{"formula": "bare (110) face of RuAl", "case": "N atom (bonded to N and O) of intact adsorbed N2O, surface coverage 1.00 nm⁻²", "xc": "PBEsol ΔSCF on r2SCAN+rVV10 geometries", "remark": "not checked against measurements; at best metastable, as a reacted form is lower", "core-level N 1s binding-energy shift (relative to N bonded to N and O in gaseous N2O, after adding the adsorbate-free surface's work function) [eV]": -8.26}
{"formula": "gas-phase reaction Co(iPr-amd)2 + H2 → CoH(iPr-amd) + HiPr-amd", "case": "iPr-amd: N,N'-diisopropylacetamidinato", "xc": "r2SCAN-D4//PBE0-D3(BJ)", "remark": "not checked against measurements", "enthalpy change of the reaction at 298 K [kJ/mol]": 144.0}
{"formula": "Ni2Si", "sg": "#62", "case": "suspended (100)-oriented film, 0.49 nm in thickness,, atomic layers: 12, termination: Ni on both faces, as-cut spacing to next Ni layer: 0.63 Å, temperature: 300 K, transport direction: [010], projection: atomic spheres", "xc": "r2SCAN meta-GGA", "proportion of the total ballistic conductance G_bal in atomic plane 1 from the top (a plane of nickel) [%]": 13.0, "proportion of the total ballistic conductance G_bal in atomic plane 2 from the top (a plane of nickel) [%]": 9.6, "proportion of the total ballistic conductance G_bal in atomic plane 3 from the top (a plane of silicon) [%]": 1.9, "proportion of the total ballistic conductance G_bal in atomic plane 4 from the top (a plane of silicon) [%]": 1.7, "proportion of the total ballistic conductance G_bal in atomic plane 5 from the top (a plane of nickel) [%]": 8.2, "proportion of the total ballistic conductance G_bal in atomic plane 6 from the top (a plane of nickel) [%]": 15.6}
{"formula": "zinc-blende SiGe", "sg": "F-43m", "case": "interstitial H next to interstitial O, an ordered alloy, charge 0, spin 1/2, about Cs symmetry, nucleus: Si with 4 Ge at 2.40 Å, 6.0 Å from the atom with the most spin, mean of 2 alike", "xc": "PBEsol on HSE06 geometries", "remark": "this charge is never the stable one", "atomic spin population (Voronoi partitioning) [electrons]": 0.017}
{"formula": "a-SiCN:H with 39 at.% H (modeled as Si36N22C28H54)", "case": "reaction Si-C + HF → Si-F + H-C of one molecule with one Si-C bond, mean value for 3 representative bonds", "xc": "r2SCAN+rVV10", "remark": "this method missed its lab check on reaction energies; the glass is a bond-switching model", "net reaction energy E_rxn (reference: molecule in vacuum and empty glass matrix, negative values favorable) [eV]": -0.33}
{"formula": "4H-SiC", "case": "Ti_Si defect, 4H polytype, charge -1, spin 1/2, on the quasi-cubic site of Si, about C1 symmetry, nucleus: Si with 4 C at 1.83 to 1.90 Å, 3.08 Å from the atom with the most spin, mean of 2 alike", "xc": "PBEsol on HSE06 geometries", "remark": "not fully relaxed; sensitive to the k-mesh; rough, as it's sensitive to the k-mesh; the isotropic part lacks core polarization", "isotropic HFCC of ²⁹Si [MHz]": -32.4, "anisotropic HF interaction constant b for ²⁹Si (defined by A∥ = a + 2b) [MHz]": -0.67}
{"formula": "dissociation of adsorbed SiH2I2 into adsorbed SiH2I and I on Si/Ti-terminated C54 TiSi2(131) (a < b < c setting)", "xc": "harmonic transition-state theory on rev-vdW-DF2", "remark": "this method missed its lab check on barriers; an adsorbate has partly split; it probably has a faster way to split", "log10 of the forward rate constant in s⁻¹ at 200 °C": 11.6, "log10 of the forward rate constant in s⁻¹ at 300 °C": 11.7, "log10 of the forward rate constant in s⁻¹ at 400 °C": 11.8}
{"formula": "NH2/NH-terminated amorphous Si3N4 (4.3 NH2/nm², 4.3 NH/nm²)", "case": "reaction N-H* + HfCp(OMe)3 → N-Hf(C5H5)(OMe)2* + MeOH (HfCp(OMe)3 = (cyclopentadienyl)trimethoxohafnium), cell footprint 1.16 nm²", "xc": "optB88-vdW//r2SCAN+rVV10", "remark": "not checked against measurements; its edge-sharing tetrahedra may be unusually reactive; one patch of a glass that a learned potential made; the slab has a lower form", "reaction energy before product desorption, relative to the separated reactants [eV]": -0.64, "overall reaction energy, separated reactants to separated products [eV]": -0.14, "product desorption energy [eV]": 0.50}
{"formula": "inward diffusion of O at the ferromagnetic Co(0001) surface", "case": "2.1 O/nm², most stable site at depth ≤ 2.15 Å → most stable site at 2.15–4.3 Å depth", "xc": "rev-vdW-DF2", "energy barrier for the entire pathway, neglecting zero-point vibrational energy [eV]": 1.76, "zero-point energy (ZPE) contribution to the activation barrier [eV]": 0.01, "ν0(300 °C) [s⁻¹]": 5.1e+12}
{"formula": "non-crystalline In–Ga–Zn oxide with [In]:[Ga]:[Zn] = 1:3:6", "case": "O atom (neighbours Ga at 1.76 Å (which has 3 O), In at 2.08 Å (5 O), Zn at 2.11 Å (4 O); 3.23 Å from the defect) at an O vacancy (charge +2; the missing O was bonded to 2 Ga and 2 Zn; nearest metals Zn at 2.4 Å, Ga at 2.4 Å, Zn at 2.5 Å, Ga at 3.0 Å and Zn at 3.1 Å)", "xc": "HSE06 on r2SCAN geometries", "remark": "such values missed their lab check; a learned potential made the glass", "electric quadrupole coupling constant C_Q of the O-17 nucleus [MHz]": 4.56, "quadrupole asymmetry parameter η": 0.75}
{"formula": "hexagonal La2O3", "sg": "#164", "case": "Mo_La defect", "xc": "HSE06 hybrid DFT", "shortest Mo–O separation, defect charge +1 [angstrom]": 1.95, "distance of the Mo atom from the lattice site, charge +1 [angstrom]": 0.42, "shortest Mo–O separation, defect charge -1 [angstrom]": 2.08, "distance of the Mo atom from the lattice site, charge -1 [angstrom]": 0.95, "shortest Mo–O separation, defect charge -2 [angstrom]": 2.08, "distance of the Mo atom from the lattice site, charge -2 [angstrom]": 1.05}
{"formula": "silanol-terminated SiO2 (α-cristobalite, (101) face) with 4.9 single ≡Si–OH sites per nm²", "case": "F atom (bonded to Ti; accepting an H bond from O; one of 4 alike) of intact adsorbed TiF4, surface coverage 0.61 nm⁻²", "xc": "PBEsol ΔSCF on r2SCAN+rVV10 geometries", "remark": "not checked against measurements", "F 1s binding energy shift relative to F bonded to Ti in gas-phase TiF4 [eV]": -1.91}